Formula & Symmetry & Case & Functional & WF [eV] \\
\hline
Mg$_{4}$CuZn & I422, tetragonal & (100)-oriented surface, 9.8 Å thick & PBEsol & 3.60 \\